Compound  Space group  System  Functional  Remark  Result  measured
NiLaB3O7  No. 67  evaluated at temperature T = 600 K  r2SCAN+U  -  median free path (heat carriers) 7.7 nm; median speed (heat carriers) 3.7 km/s; median lifetime (heat carriers) 3.2 ps  -
MnTlAs3S6  No. 159  evaluated at temperature T = 300 K  DFT-r2SCAN  -  median free path (heat carriers) 5.5 nm; median speed (heat carriers) 1.5 km/s; median lifetime (heat carriers) 3.0 ps  -
AsOF  No. 9  -  r2SCAN and r2SCAN+rVV10  -  largest Pockels coefficient 5.64 pm/V; largest n3r 25.9 pm/V; largest n3r over the permittivity along the field 5.82 pm/V  -
NbBiO4  No. 2  -  DFT-r2SCAN  -  mean phonon frequency (Bi) 97 cm-1; mean phonon frequency (Nb) 253 cm-1; mean phonon frequency (O) 400 cm-1  -
Bi3InSe6  R3m  -  r2SCAN+rVV10 and r2SCAN  signs depend on the cell's orientation  piezoelectric stress coefficient (e15) -0.77 C/m²; piezoelectric stress coefficient (e22) 1.53 C/m²; piezoelectric stress coefficient (e31) -0.19 C/m²; piezoelectric stress coefficient (e33) -0.14 C/m²  -
SnCaBaSb2  No. 36  -  r2SCAN+rVV10  -  vibrational free energy (50 K) 16 meV/atom; vibrational free energy (100 K) 8 meV/atom; vibrational free energy (200 K) -24 meV/atom; vibrational free energy (298 K) -67 meV/atom; vibrational free energy (600 K) -245 meV/atom; vibrational free energy (1000 K) -541 meV/atom  -
CaGa2S4  Fddd  at 600 K  DFT-r2SCAN  -  frequency below which heat is carried in 100 nm grains (50%) 46 cm-1; frequency below which heat is carried in 100 nm grains (90%) 101 cm-1  -
matlockite-type LaOCl  -  -  DFT-r2SCAN  -  mean on site force constant (La) 186 N/m; mean on site force constant (O) 141 N/m; mean on site force constant (Cl) 54 N/m  -
CoNd2BaS5  No. 140  evaluated at temperature T = 300 K  DFT-r2SCAN  -  frequency below which heat is carried in 100 nm grains (50%) 50 cm-1; frequency below which heat is carried in 100 nm grains (90%) 152 cm-1  -
CuAu2InO6  C2/c  holes  r2SCAN+SOC  The undoped crystal's own electrons and holes change the coefficient by 10 μV/K or more up to 10¹⁹ per cm³ at 600 K and up to 10²⁰ at 900 K, and the second set's often at heavier doping and lower temperature too. Those values, of which some even have their sign reversed, hang on the gap, and on giving electrons and holes the same relaxation time. r2SCAN usually makes a gap too narrow. HSE06 gives these bands a gap of 1.81 eV; The holes are so heavy that they may hop rather than move in bands, which the calculation assumes  Seebeck coefficient at 600 K (doping 1e+18 per cm³) 23 μV/K; Seebeck coefficient at 600 K (doping 1e+19 per cm³) 568 μV/K; Seebeck coefficient at 600 K (doping 1e+20 per cm³) 406 μV/K; Seebeck coefficient at 600 K (doping 1e+21 per cm³) 207 μV/K  -
V4SrFr2O12  No. 123  -  r2SCAN+U  without LO-TO splitting  highest zone-center phonon 998 cm⁻¹  -
LiAsF6  No. 148  electron carriers  HSE06+SOC  -  Seebeck coefficient at 600 K (doping 1e+18 per cm³) -598 μV/K; Seebeck coefficient at 600 K (doping 1e+19 per cm³) -400 μV/K; Seebeck coefficient at 600 K (doping 1e+20 per cm³) -210 μV/K; Seebeck coefficient at 600 K (doping 1e+21 per cm³) -69 μV/K  -
B2S2O9  No. 5  -  r2SCAN+rVV10  -  mean on site force constant (B) 488 N/m; mean on site force constant (S) 1279 N/m; mean on site force constant (O) 439 N/m  -
Bi2Mg4O9  P-3c1  -  DFT-r2SCAN  -  isochoric specific heat at 298 K 0.433 J/(g K)  -
stannite HgCu2SiTe4  No. 121  valence-band holes  r2SCAN+SOC  The undoped crystal's own electrons and holes change the coefficient by 10 μV/K or more up to 10¹⁸ per cm³ at 300 K, up to 10¹⁹ at 600 K and up to 10²⁰ at 900 K, and the second set's often at heavier doping and lower temperature too. Those values, of which some even have their sign reversed, hang on the gap, and on giving electrons and holes the same relaxation time. r2SCAN usually makes a gap too narrow. HSE06 gives these bands a gap of 0.65 eV  Seebeck coefficient at 600 K (doping 1e+18 per cm³) -81 μV/K; Seebeck coefficient at 600 K (doping 1e+19 per cm³) 137 μV/K; Seebeck coefficient at 600 K (doping 1e+20 per cm³) 161 μV/K; Seebeck coefficient at 600 K (doping 1e+21 per cm³) 70 μV/K  -
ZrAl3-type InPd3  -  -  DFT-r2SCAN  -  plasma energy 3.2 eV; root mean square Fermi speed 0.64 ×10⁶ m/s; coupling weighted logarithmic mean phonon energy 12 meV; coupling weighted root mean square phonon energy 14 meV; lambda times mean square phonon energy 16 meV²; phonon energy below which half of lambda lies 13 meV  -
NiLa2GeO6  No. 14  -  r2SCAN+U and HSE06  -  strongest infrared line 379 cm-1; strongest infrared line's intensity 1123 km/mol; total infrared intensity 8461 km/mol; highest polar longitudinal frequency 676 cm-1  -
BaGa2GeSe6  P1  holes  r2SCAN+SOC  -  Seebeck coefficient at 900 K (doping 1e+18 per cm³) 760 μV/K; Seebeck coefficient at 900 K (doping 1e+19 per cm³) 562 μV/K; Seebeck coefficient at 900 K (doping 1e+20 per cm³) 365 μV/K; Seebeck coefficient at 900 K (doping 1e+21 per cm³) 176 μV/K  -
HgNa2O2  No. 139  valence-band holes  HSE06+SOC  -  Seebeck coefficient at 600 K (doping 1e+18 per cm³) 831 μV/K; Seebeck coefficient at 600 K (doping 1e+19 per cm³) 633 μV/K; Seebeck coefficient at 600 K (doping 1e+20 per cm³) 436 μV/K; Seebeck coefficient at 600 K (doping 1e+21 per cm³) 243 μV/K  -
Sr6YGaB6O18  No. 148  evaluated at temperature T = 300 K  DFT-r2SCAN  -  lattice thermal conductivity 2.2 W/(m K); isotopically pure lattice thermal conductivity 2.2 W/(m K); lattice thermal conductivity in 100 nm grains 1.8 W/(m K); lattice thermal diffusivity 0.95 mm²/s; isochoric heat capacity 2.30 MJ/(m³ K); heat capacity weighted anharmonic linewidth percent of frequency 2.5  -
α-Li3N  -  electron carriers  r2SCAN+SOC  -  Seebeck coefficient at 900 K (doping 1e+18 per cm³) -629 μV/K; Seebeck coefficient at 900 K (doping 1e+19 per cm³) -432 μV/K; Seebeck coefficient at 900 K (doping 1e+20 per cm³) -247 μV/K; Seebeck coefficient at 900 K (doping 1e+21 per cm³) -95 μV/K  -
MnLa6Ge2S14  No. 143  -  DFT-r2SCAN  -  rms displacement at 298 K (La, c) 0.092 Å; rms displacement at 298 K (La, perpendicular to c) 0.086 Å; rms displacement at 298 K (Mn, c) 0.129 Å; rms displacement at 298 K (Mn, perpendicular to c) 0.097 Å; rms displacement at 298 K (Ge, c) 0.076 Å; rms displacement at 298 K (Ge, perpendicular to c) 0.090 Å  -
Bi2Ge2Te5  No. 160  -  r2SCAN+rVV10 and r2SCAN  -  strongest infrared line 78 cm-1; strongest infrared line's intensity 1958 km/mol; total infrared intensity 3370 km/mol; highest polar longitudinal frequency 182 cm-1  -
CuNb2O6  C2  -  DFT-r2SCAN  -  isochoric specific heat at 298 K 0.498 J/(g K)  -
SiAsSe  No. 52  -  r2SCAN+rVV10  -  vibrational free energy (50 K) 40 meV/atom; vibrational free energy (100 K) 36 meV/atom; vibrational free energy (200 K) 19 meV/atom; vibrational free energy (298 K) -8 meV/atom; vibrational free energy (600 K) -133 meV/atom; vibrational free energy (1000 K) -356 meV/atom  -
Mo3WSe8  No. 187  evaluated at temperature T = 300 K  r2SCAN+rVV10  -  cubic forces at classical thermal displacements percent of harmonic 12; four phonon percent of heat carrying phonons scattering 2; tunnelling percent of conductivity 0.00  -
cubic perovskite CsCdF3  Pm-3m  -  DFT-r2SCAN  -  energy above hull 0.0 meV/atom; cohesive energy 3.61 eV/atom; density 5.60 g/cm³  density = 5.639 g/cm³ (perovskite (cubic), 298 K, X-ray)
TaCoSr2O6  No. 225  valence-band holes  r2SCAN+U+SOC  -  Seebeck coefficient at 300 K (doping 1e+18 per cm³) 819 μV/K; Seebeck coefficient at 300 K (doping 1e+19 per cm³) 621 μV/K; Seebeck coefficient at 300 K (doping 1e+20 per cm³) 424 μV/K; Seebeck coefficient at 300 K (doping 1e+21 per cm³) 235 μV/K  -
GeRuS  Pmn21  electrons  HSE06+SOC  -  Seebeck coefficient at 900 K (doping 1e+18 per cm³) -703 μV/K; Seebeck coefficient at 900 K (doping 1e+19 per cm³) -511 μV/K; Seebeck coefficient at 900 K (doping 1e+20 per cm³) -318 μV/K; Seebeck coefficient at 900 K (doping 1e+21 per cm³) -154 μV/K  -
MoW3Se6S2  No. 156  valence-band holes  HSE06+SOC  -  Seebeck coefficient at 600 K (doping 1e+18 per cm³) 552 μV/K; Seebeck coefficient at 600 K (doping 1e+19 per cm³) 357 μV/K; Seebeck coefficient at 600 K (doping 1e+20 per cm³) 171 μV/K; Seebeck coefficient at 600 K (doping 1e+21 per cm³) 55 μV/K  -
CaFe2O4-type Al2MgO4  -  -  DFT-HSE06  -  electronic permittivity 3.07; refractive index 1.75; birefringence 0.011; reflectance below the gap 0.075; electronic polarisability 5.83 Å³ per formula unit  Al2MgO4 (Fd-3m): electronic permittivity = 3 (square of refractive index); Al2MgO4 (cubic spinel, Fd-3m): refractive index = 1.72 (ceramic)
vacancy-ordered double perovskite SnCs2I6  -  -  r2SCAN+SOC  The undoped crystal's own electrons and holes change the coefficient by 10 μV/K or more up to 10¹⁸ per cm³ at 300 K, up to 10¹⁹ at 600 K and up to 10²⁰ at 900 K, and the second set's often at heavier doping and lower temperature too. Those values, of which some even have their sign reversed, hang on the gap, and on giving electrons and holes the same relaxation time. r2SCAN usually makes a gap too narrow. HSE06 gives these bands a gap of 0.64 eV  undoped carriers of each sign (300 K) 2.1e+17 per cm³; undoped carriers of each sign (600 K) 4.9e+18 per cm³; undoped carriers of each sign (900 K) 2e+19 per cm³  -